r2SCAN+rVV10 predicts that a surface W atom (bonded to H and 10 W, and to C of the adsorbate; level with the adsorbate-free surface's top heavy atom) beside reacted Ta(NMe2)5 (split into C8H24N4Ta (on W) and C2H6N (on W)) on clean W(110) surface (surface concentration Γ = 0.88 nm⁻²) (remark: other products may be lower) has a bond length d(W-H) of 2.19 Å, a minimum W–W bond length of 2.68 Å, an upper end of the W–W bond-length range of 3.23 Å and a bond length between surface W and adsorbate C of 2.63 Å.